adsorbed CH3CH2I on chd-precovered (1.9 nm⁻²) Ru(0001), 1.59 nm² cell, chd: 1,3-cyclohexadiene by rev-vdW-DF2 => sum of net atomic Bader charges over the adsorbate 0.04 e, work function shift upon adsorption 0.02 eV, highest unscaled harmonic adsorbate frequency ω_max 3036 cm^-1
SiHCl3 on Si-terminated CoSi2(111) pre-covered with 3.4 EtCp nm⁻², simulation cell of 1.49 nm² in the surface plane by rev-vdW-DF2 (remark: the layer has a lower arrangement that the search missed) => sum of net atomic Bader charges over the adsorbate -0.01 e, work function shift upon adsorption 0.21 eV, highest unscaled harmonic adsorbate frequency ω_max 2249 cm^-1
NH2NH adsorbed on the Rh(211) surface precovered with 2.8 × 10^14 CH2CHCH2/cm², simulation cell of 1.07 nm² in the surface plane by rev-vdW-DF2 (remark: the layer rearranges into a higher form than its reference, and a lower one may exist) => sum of net atomic Bader charges over the adsorbate -0.22 e, work function shift upon adsorption -0.54 eV, highest unscaled harmonic adsorbate frequency ω_max 3350 cm^-1
atomic I adsorbed on Al-terminated γ-TiAl(110) precovered with 7.3 I per nm², simulation cell of 1.37 nm² in the surface plane by rev-vdW-DF2 (remark: the surface itself rearranges; the layer has a lower arrangement that the search missed; the search may have missed a lower arrangement of the layer; may include a further rebuilding of the surface) => sum of net atomic Bader charges over the adsorbate -0.68 e, work function shift upon adsorption -0.34 eV, highest unscaled harmonic adsorbate frequency ω_max 116 cm^-1
MoF5 adsorbed on the Mo(110) surface precovered with 3.6 × 10^14 C2H5/cm², simulation cell of 1.12 nm² in the surface plane by rev-vdW-DF2 (remark: it may split as it lands) => sum of net atomic Bader charges over the adsorbate -1.77 e, work function shift upon adsorption 1.14 eV, highest unscaled harmonic adsorbate frequency ω_max 553 cm^-1
adsorbed SiH4 on the mixed Ru/Si-terminated (110) surface of CsCl-type RuSi with a precoverage of 13.4 O atoms per nm², simulation cell of 0.97 nm² in the surface plane by rev-vdW-DF2 (remark: the surface itself rearranges; the layer rearranges into a lower form than its reference; it may split as it lands; may include a further rebuilding of the surface) => sum of net atomic Bader charges over the adsorbate 0.01 e, work function shift upon adsorption 0.01 eV, highest unscaled harmonic adsorbate frequency ω_max 2184 cm^-1
C2H4 adsorbed on fluorinated rutile SnO2(110), with 4.7 terminal F and 4.7 bridging F per nm², coverage 0.78 per nm², intact by r2SCAN+rVV10 => adsorbate charge state from Bader charge analysis (net charge, electron gain negative) 0.15 e, vacuum-level change caused by the adsorbate -0.44 eV
CH2C(O)CHCO on the (111) surface of platinum by rev-vdW-DF2 => sum of net atomic Bader charges over the adsorbate -0.25 e, work function change upon adsorption at one adsorbate per 1.29 nm² -0.25 eV, highest unscaled harmonic adsorbate frequency ω_max 3074 cm^-1